Calculated properties

At the ωB97M-V//ωB97X-D3(BJ) level, gaseous SiF(NMe2)2 (name: bis(dimethylamido)fluorosilicon) shows a proportion of the orbital vacated on vertical ionisation lying outside the occupied shells of the free atoms of 5 % and a root-mean-square (RMS) radius of the orbital from which the electron is removed in vertical ionization of 1.8 Å.